Calculated properties

Hf₆MnSb₂ (P6̄2m, No. 189) was studied in r2SCAN meta-GGA, where its magnitude of m_s(Mn) with SOC equals 2.66 μB.
LaRuZnGa₂ (P4/mmm, No. 123) was studied in r2SCAN meta-GGA, where its average Bader charge of La equals 1.43 e, its average Bader charge of Ru equals -1.07 e, its average Bader charge of Zn equals -0.10 e and its average Bader charge of Ga equals -0.13 e.